First-principles data

| Formula | System | Method | Remark | Ionization energy of occupied level 1, counted from the highest, degenerate levels grouped [eV] | Ionization energy of occupied level 2, counted from the highest, degenerate levels grouped [eV] | Ionization energy of occupied level 3, counted from the highest, degenerate levels grouped [eV] | Ionization energy of occupied level 4, counted from the highest, degenerate levels grouped [eV] | Ionization energy of occupied level 5, counted from the highest, degenerate levels grouped [eV] | Ionization energy of occupied level 6, counted from the highest, degenerate levels grouped [eV] |
|---|---|---|---|---|---|---|---|---|---|
| gaseous Si(CF3)Cl2 | name: dichloro(trifluoromethyl)silicon | G0W0@ωB97X-D3(BJ)//ωB97X-D3(BJ) | not checked against measurements | 9.7 | 12.4 | 12.6 | 12.6 | 13.0 | 13.5 |
| gaseous AlMe2 | name: dimethylaluminium | G0W0@ωB97X-D3(BJ)//ωB97X-D3(BJ) | not checked against measurements | 7.3 | 10.0 | 10.4 | 12.4 | 13.1 | 13.8 |